TcCrLaSrO6 (P21)
functional: r2SCAN+U
spontaneous weak-ferromagnetic magnetisation μ_0M: 7.9 mT

alpha-Fe2O3 (R-3c)
functional: r2SCAN+U
spontaneous weak-ferromagnetic magnetisation μ_0M: 3.1 mT

FeO3 (I222)
functional: r2SCAN+U
spontaneous weak-ferromagnetic magnetisation μ_0M: 7.9 mT

α-PbO2-type manganous fluoride
functional: r2SCAN+U
spontaneous weak-ferromagnetic magnetisation μ_0M: 0.7 mT

rhombohedral bismuth iron oxide (R3c)
functional: DFT (r2SCAN)
spontaneous weak-ferromagnetic magnetisation μ_0M: 7.8 mT